Computed values

At the r²SCAN+D3(BJ) level, SrGaN (P4/nmm) (-3% uniaxial strain along [100]) shows a density of states N(E) averaged over approximately EF ± 0.2 eV of 0.169 states/eV per atom, a strain energy per atom of 4.862 meV/atom and a σ_uniaxial (tensile > 0) of -2.879 GPa.